Within rev-vdW-DF2, the BCl$_3$/TiN(100) adsorption system with a bare substrate (0.86 intact molecules per nm²) is found to have a shortest Cl(adsorbate)-Ti(surface) bond length of 2.50 Å.
Within PBEsol, the band of the scissor of CH2 bonded to C and Si (one mode per cell) at the reacting site after the step O-H* + Si(nPr)Cl3 → O-Si(nPr)Cl2* + HCl on amorphous SiO$_2$ with a surface OH density of 4.1 nm⁻² (A$_{cell}$ = 1.5 nm²) (remark: such values missed their lab check in r2SCAN+rVV10; one small patch, and a learned potential made the glass; the product may have lower forms) is found to have an ω$_{harm}$ of 1359 1/cm.
Within PW6B95-D3(BJ)//ωB97X-D3(BJ), the post-reaction complex of the ligand exchange TaBr$_5$ + Zn(C$_2$H$_5$)$_2$ → Ta(C$_2$H$_5$)Br$_4$ + Zn(C$_2$H$_5$)Br in the gas phase (spin singlet) (remark: not checked against measurements) is found to have a ΔH_298 with respect to the isolated reactants of -123.1 kJ mol⁻¹.
The reaction Al* + F* + Ga(NMe2)3(g) → Al(NMe2)* + GaF(NMe2)2(g) at a top Al atom (originally bonded to 2 O and 2 F) on amorphous Al2O3 with 7.2 F per nm² (1.11 nm² cell) was studied in HSE06-D3(BJ)//r²SCAN+rVV10 (remark: not checked against measurements; one patch of a glass that a learned potential made; the surface is metastable, as it has a lower form), where its reaction energy of the ligand's uptake equals 0.19 eV.
the fragmentation of surface-bound Ru(cyclo[CH$_2$CHCHCHCHCH])(CO)$_3$ into Ru(CO)$_3$ and cyclo[CH$_2$CHCHCHCHCH] adsorbates on aluminum-terminated RuAl(100) was studied in rev-vdW-DF2 (remark: this method missed its lab check), where its transition-state energy relative to the adsorbed reactant equals 0.07 eV.
A C atom (in C7H9; bonded to 3 H and C) of the adsorbed product of the step Ru(EtCp)2 → Ru(EtCp)* + EtCp* on Ru(0001), with a quarter layer of O in hcp hollows (2×2) (coverage 0.99 per nm²) was studied in r²SCAN on r²SCAN+rVV10 geometries (remark: the product may have lower forms; the hole is probably overscreened in this small cell), where its final-state Bader charge of C, including the core-hole charge equals -1.08 e and its screening electrons gained by the adsorbate with the core hole (Bader count, which overstates charge transfer) equals 0.72.
gaseous BH(NMe2) (name: (dimethylamido)hydridoboron) was studied in CCSD(T)//ωB97X-D3(BJ) (remark: not checked against measurements; the ion is at best metastable), where its electron affinity (adiabatic) equals -0.04 eV and its anion vertical detachment energy equals 0.17 eV.
A hydroxyl's O at interstitial H (charge +1) in amorphous In-Ga mixed oxide with a molar In-to-Ga ratio of 1:1 was studied in LAK with a full core hole on r²SCAN geometries (remark: such values missed their lab check; a learned potential made the glass; some sites include a lasting rearrangement of the glass), where its O K-edge onset for O bonded to 3 In (σ = 0.25 Mb, 1 eV broadening, calibrated to expt. ZnO peak, avg. of 3 sites) equals 533.47 eV, its mean O K-edge onset energy of the 4 sites coordinated by 1 In and 1 Ga (at a cross section of 0.25 Mb, 1 eV broadening, aligned to the experimental ZnO peak) equals 533.19 eV, its 16-site mean of the normalised first moment M$_1$/M$_0$ of the O K-edge XAS (528–548 eV integration window, 1 eV broadening, calibrated against the measured ZnO peak) equals 539.49 eV, its O K-edge NEXAFS centroid position over 528–548 eV, lowest among 16 sites, after broadening by 1 eV and aligning to the peak measured for ZnO equals 538.89 eV, its O K-edge absorption centroid (528–548 eV, 1 eV broadening, calibrated to the measured ZnO peak, maximum over 16 sites) equals 539.82 eV and its O K-edge centroid scatter (1σ, 16 sites) equals 0.29 eV.
Within r2SCAN, Vac$_\text{Si}$-mediated B$_\text{Si}$ diffusion in silicon (path: the lowest for long-range travel, charge -1) (remark: a rival form or path lies close; this method missed its lab check) is found to have an activation energy for migration under hydrostatic strain, volume change -1.5% of 2.136 eV, an activation energy for migration under hydrostatic strain, volume change +1.5% of 2.318 eV, an activation energy for migration in the most favorable orientation, (001) biaxial strain of -2% of 2.005 eV, an activation energy for migration in the most favorable orientation, (001) biaxial strain of +2% of 2.375 eV, a migration energy at -1% strain under uniaxial stress along [110], most favorable orientation of 2.072 eV and a migration energy at +1% strain under uniaxial stress along [110], most favorable orientation of 2.162 eV.
a shorted capacitor of polar (Pca21) Hf0.5Zr0.5O2 (001) between IrAl(110) electrodes (8 cation planes thick, ordered alloy, CsCl-type IrAl strained to fit the film, abrupt single-domain model, polarization counted from cubic fluorite, polarized from bottom to top, with one O moved from the film's outermost layer into the electrode at the bottom interface, one per 79 Å², neutral cell, planes counted from the interface that the polarization points away from) was studied in r²SCAN+rVV10 (remark: not checked against measurements), where its layer-projected DOS at the Fermi energy, cation layer 1 equals 0.058 per eV per cation, its layer-projected DOS at the Fermi energy, cation layer 2 equals 0.0024 per eV per cation, its layer-projected DOS at the Fermi energy, cation layer 3 equals 0.00017 per eV per cation, its layer-projected DOS at the Fermi energy, cation layer 4 equals 1e-05 per eV per cation, its layer-projected DOS at the Fermi energy, cation layer 5 equals 1.8e-05 per eV per cation and its layer-projected DOS at the Fermi energy, cation layer 6 equals 0.00025 per eV per cation.
An O atom (bonded to 2 In and 1 Zn; 3.98 Å from the defect) at an O vacancy holding one H (charge -1; as H on metal; the missing O was bonded to 3 In and 1 Zn; nearest metals In at 2.1 Å, Zn at 2.3 Å, In at 2.5 Å, In at 2.8 Å and Ga at 3.0 Å) in a-InGaZnO$_4$ was studied in LAK on r²SCAN geometries (remark: such values missed their lab check; a learned potential made the glass; it may ionize in a larger cell; metals trap two of the electrons, and in HSE06 such forms are almost never as stable as charge +1; includes a lasting rearrangement of the glass), where its C_Q(¹⁷O) equals 4.81 MHz.
Within PBE0-D3(BJ)//ωB97X-D3(BJ), the reaction CF$_3$I(g) + e⁻ → CF$_2$I(g) + F⁻(g) (remark: not checked against measurements) is found to have a minimum energy thermochemically required for the reaction at 0 K of 1.76 eV.